DFT results

According to DFT-r2SCAN, NaCaTlPb [F-43m] has a mean Bader charge on sodium atoms of 0.79 e, a mean Bader charge on calcium atoms of 1.32 e, a mean Bader charge on thallium atoms of -0.70 e and a mean Bader charge on lead atoms of -1.41 e.
According to r2SCAN+U+rVV10, CsRb2VCl6 [P21/m] has a mean Bader charge on cesium atoms of 0.88 e, a mean Bader charge on rubidium atoms of 0.88 e, a mean Bader charge on vanadium atoms of 1.80 e and a mean Bader charge on chlorine atoms of -0.74 e.
At the DFT-r2SCAN level, Ag3PtF8 [C222] shows a mean Bader charge on silver atoms of 0.97 e, a mean Bader charge on platinum atoms of 2.01 e and a mean Bader charge on fluorine atoms of -0.62 e.
According to r2SCAN+rVV10, RbGeIBr2 [P21/m] has a mean Bader charge on rubidium atoms of 0.85 e, a mean Bader charge on germanium atoms of 0.84 e, a mean Bader charge on iodine atoms of -0.50 e and a mean Bader charge on bromine atoms of -0.60 e.
At the r2SCAN+rVV10 level, LuPSe4 [P-1] shows a mean Bader charge on lutetium atoms of 1.92 e, a mean Bader charge on phosphorus atoms of 0.51 e and a mean Bader charge on selenium atoms of -0.61 e.
According to DFT-r2SCAN, BaMgSi2 [Pnma] has a mean Bader charge on barium atoms of 1.18 e, a mean Bader charge on magnesium atoms of 1.49 e and a mean Bader charge on silicon atoms of -1.33 e.
According to DFT-r2SCAN, Ba4LaZr3O12 [Im-3m] has a mean Bader charge on barium atoms of 1.59 e, a mean Bader charge on lanthanum atoms of 2.08 e, a mean Bader charge on zirconium atoms of 2.63 e and a mean Bader charge on oxygen atoms of -1.36 e.
At the DFT-r2SCAN level, VFe2Zn [P4/mmm] shows a mean Bader charge on vanadium atoms of 0.91 e, a mean Bader charge on iron atoms of -0.35 e and a mean Bader charge on zinc atoms of -0.22 e.
According to DFT-r2SCAN, MnAu7In2Sb2 [I4/mmm] has a mean Bader charge on manganese atoms of 1.08 e, a mean Bader charge on gold atoms of -0.50 e, a mean Bader charge on indium atoms of 0.70 e and a mean Bader charge on antimony atoms of 0.51 e.
At the DFT-r2SCAN level, La4IrIn2 [C2/m] shows a mean Bader charge on lanthanum atoms of 1.23 e, a mean Bader charge on iridium atoms of -2.06 e and a mean Bader charge on indium atoms of -1.44 e.
At the DFT-r2SCAN level, orthorhombic-I zirconium dioxide shows a mean Bader charge on zirconium atoms of 2.69 e and a mean Bader charge on oxygen atoms of -1.35 e.
According to DFT-r2SCAN, Fe6CoIr [P4/mmm] has a mean Bader charge on iron atoms of 0.25 e, a mean Bader charge on cobalt atoms of -0.24 e and a mean Bader charge on iridium atoms of -1.25 e.
According to r2SCAN+rVV10, CeBrCl3 [C2/m] has a mean Bader charge on cerium atoms of 2.17 e, a mean Bader charge on bromine atoms of -0.46 e and a mean Bader charge on chlorine atoms of -0.57 e.
According to DFT-r2SCAN, Zr2NbZn6 [P6/mmm] has a mean Bader charge on zirconium atoms of 1.34 e, a mean Bader charge on niobium atoms of 0.89 e and a mean Bader charge on zinc atoms of -0.60 e.
At the r2SCAN+U level, LaTiSi2O7 [C2] shows a mean Bader charge on lanthanum atoms of 2.23 e, a mean Bader charge on titanium atoms of 2.13 e, a mean Bader charge on silicon atoms of 3.32 e and a mean Bader charge on oxygen atoms of -1.57 e.
According to r2SCAN+rVV10, ordered Ga0.5Al0.5Sb [R3m] has a mean Bader charge on gallium atoms of 0.39 e, a mean Bader charge on aluminum atoms of 1.81 e and a mean Bader charge on antimony atoms of -1.10 e.
According to DFT-r2SCAN, NbZn5 [Cmmm] has a mean Bader charge on niobium atoms of 0.77 e and a mean Bader charge on zinc atoms of -0.15 e.
At the DFT-r2SCAN level, La2Pd3Si [Pmm2] shows a mean Bader charge on lanthanum atoms of 1.59 e, a mean Bader charge on palladium atoms of -0.98 e and a mean Bader charge on silicon atoms of -0.23 e.
According to DFT-r2SCAN, BaLaCo4P4 [P4/mmm] has a mean Bader charge on barium atoms of 1.30 e, a mean Bader charge on lanthanum atoms of 1.54 e, a mean Bader charge on cobalt atoms of 0.13 e and a mean Bader charge on phosphorus atoms of -0.84 e.
At the DFT-r2SCAN level, filled skutterudite PrFe4P12 shows a mean Bader charge on praseodymium atoms of 1.71 e, a mean Bader charge on iron atoms of 0.28 e and a mean Bader charge on phosphorus atoms of -0.24 e.
At the DFT-r2SCAN level, Ir2ZrAl [P4/mmm] shows a mean Bader charge on iridium atoms of -1.95 e, a mean Bader charge on zirconium atoms of 1.68 e and a mean Bader charge on aluminum atoms of 2.21 e.
According to DFT-r2SCAN, BaPt2ZnIn [I-4m2] has a mean Bader charge on barium atoms of 1.31 e, a mean Bader charge on platinum atoms of -1.14 e, a mean Bader charge on zinc atoms of 0.38 e and a mean Bader charge on indium atoms of 0.60 e.
At the DFT-r2SCAN level, TmOsB4 [Pbam] shows a mean Bader charge on thulium atoms of 1.77 e, a mean Bader charge on osmium atoms of -0.09 e and a mean Bader charge on boron atoms of -0.42 e.
At the DFT-r2SCAN level, Zr4CuC2 [Cmcm] shows a mean Bader charge on zirconium atoms of 1.55 e, a mean Bader charge on copper atoms of -1.83 e and a mean Bader charge on carbon atoms of -2.18 e.
At the r2SCAN+rVV10 level, HgGeAsBr [P3m1] shows a mean Bader charge on mercury atoms of 0.26 e, a mean Bader charge on germanium atoms of 0.43 e, a mean Bader charge on arsenic atoms of -0.27 e and a mean Bader charge on bromine atoms of -0.43 e.
At the DFT-r2SCAN level, ZrNiAuAl [P-6m2] shows a mean Bader charge on zirconium atoms of 1.72 e, a mean Bader charge on nickel atoms of -1.35 e, a mean Bader charge on gold atoms of -1.94 e and a mean Bader charge on aluminum atoms of 1.57 e.
At the DFT-r2SCAN level, Hf2InP [R-3m] shows a mean Bader charge on hafnium atoms of 1.46 e, a mean Bader charge on indium atoms of -0.96 e and a mean Bader charge on phosphorus atoms of -1.97 e.
According to DFT-r2SCAN, Ca8PtZn2 [Cm] has a mean Bader charge on calcium atoms of 1.09 e, a mean Bader charge on platinum atoms of -3.45 e and a mean Bader charge on zinc atoms of -2.62 e.
According to r2SCAN+rVV10, Sr8As3PBr4 [R-3m] has a mean Bader charge on strontium atoms of 1.45 e, a mean Bader charge on arsenic atoms of -2.01 e, a mean Bader charge on phosphorus atoms of -2.05 e and a mean Bader charge on bromine atoms of -0.89 e.
According to DFT-r2SCAN, Rb6Au4F [P4/mnc] has a mean Bader charge on rubidium atoms of 0.75 e, a mean Bader charge on gold atoms of -0.90 e and a mean Bader charge on fluorine atoms of -0.89 e.
According to DFT-r2SCAN, CaZnO2 [Pna21] has a mean Bader charge on calcium atoms of 1.54 e, a mean Bader charge on zinc atoms of 1.24 e and a mean Bader charge on oxygen atoms of -1.39 e.
According to r2SCAN+rVV10, C9H9CrNO7 [Cc] has a mean Bader charge on nitrogen atoms of -1.12 e, a mean Bader charge on hydrogen atoms of 0.14 e, a mean Bader charge on chromium atoms of 1.30 e, a mean Bader charge on carbon atoms of 0.78 e and a mean Bader charge on oxygen atoms of -1.21 e.